First-principles data

orthorhombic Rb2NaIrO5 [Fmm2, orthorhombic] | r2SCAN | largest site-resolved magnetic moment: 0.59 μB | μ_0M_s: 0.00 T | energy gain of the FM state over the most stable alternative spin configuration: -15.7 meV per magnetic atom
Mn4RuPt3 [I4/mmm] | PBE | largest site-resolved magnetic moment: 3.37 μB | μ_0M_s: 0.00 T | absolute spin polarisation at the Fermi level: 0.0 % | energy gain of the FM state over the most stable alternative spin configuration: -302 meV per magnetic atom
triclinic CoFeF6 [P-1, triclinic] | r2SCAN+U | largest site-resolved magnetic moment: 4.06 μB | μ_0M_s: 0.00 T | energy gain of the FM state over the most stable alternative spin configuration: -146 meV per magnetic atom
orthorhombic CuSiO3 [Pmma, orthorhombic] | r2SCAN+rVV10 | largest site-resolved magnetic moment: 0.71 μB | μ_0M_s: 0.00 T | energy gain of the FM state over the most stable alternative spin configuration: -2 meV per magnetic atom
AgMn2FeSe4 [I-42m] | r2SCAN | largest site-resolved magnetic moment: 4.20 μB | μ_0M_s: 0.30 T | energy gain of the FM state over the most stable alternative spin configuration: -274 meV per magnetic atom
RhO2 [Pa-3] | r2SCAN | largest site-resolved magnetic moment: 0.34 μB | μ_0M_s: 0.33 T | absolute spin polarisation at the Fermi level: 30 % | energy gain of the FM state over the most stable alternative spin configuration: 16 meV per magnetic atom
hexagonal Ca3Pu2Pb3 [P6_3/mcm, hexagonal] | r2SCAN+rVV10 | largest site-resolved magnetic moment: 5.28 μB | μ_0M_s: 0.49 T | absolute spin polarisation at the Fermi level: 48 % | energy gain of the FM state over the most stable alternative spin configuration: 14 meV per magnetic atom
orthorhombic CaVO3 [Imma, orthorhombic] | r2SCAN | largest site-resolved magnetic moment: 0.81 μB | μ_0M_s: 0.22 T | absolute spin polarisation at the Fermi level: 100 % | energy gain of the FM state over the most stable alternative spin configuration: 15 meV per magnetic atom
tetragonal Co2BeB2 [P4/mbm, tetragonal] | r2SCAN | largest site-resolved magnetic moment: 0.86 μB | μ_0M_s: 0.55 T | absolute spin polarisation at the Fermi level: 35 % | energy gain of the FM state over the most stable alternative spin configuration: 4 meV per magnetic atom
tetragonal NaBiV2O6 [I4mm, tetragonal] | PBEsol | largest site-resolved magnetic moment: 0.62 μB | μ_0M_s: 0.00 T | energy gain of the FM state over the most stable alternative spin configuration: -21 meV per magnetic atom
orthorhombic Ag2NiCl4 [Cmmm, orthorhombic] | r2SCAN+U | largest site-resolved magnetic moment: 1.69 μB | μ_0M_s: 0.00 T | energy gain of the FM state over the most stable alternative spin configuration: -1 meV per magnetic atom
orthorhombic K3Ag2O4 [Cmcm, orthorhombic] | r2SCAN | largest site-resolved magnetic moment: 0.37 μB | μ_0M_s: 0.00 T | energy gain of the FM state over the most stable alternative spin configuration: -21 meV per magnetic atom
tetragonal Pb2MnF6 [I4/mmm, tetragonal] | r2SCAN+U | largest site-resolved magnetic moment: 4.16 μB | μ_0M_s: 0.00 T | energy gain of the FM state over the most stable alternative spin configuration: -28 meV per magnetic atom
ZrV2Sn [Fm-3m] | r2SCAN | largest site-resolved magnetic moment: 2.60 μB | μ_0M_s: 0.00 T | energy gain of the FM state over the most stable alternative spin configuration: -653 meV per magnetic atom
rhombohedral EuZnAlO4 [R3m, rhombohedral] | r2SCAN (remark: the magnetic order is undecided) | largest site-resolved magnetic moment: 5.94 μB | μ_0M_s: 0.82 T | energy gain of the FM state over the most stable alternative spin configuration: 0.0 meV per magnetic atom
monoclinic AgAuF9 [Cm, monoclinic] | PBE | largest site-resolved magnetic moment: 0.22 μB | μ_0M_s: 0.06 T | absolute spin polarisation at the Fermi level: 95 % | energy gain of the FM state over the most stable alternative spin configuration: 3 meV per magnetic atom